DFT results

HSE12s run on SiMnSe4 (space group C2/m), +0.5% biaxial strain in the (100) plane finished: total magnetic moment per atom = 0.50 μB per atom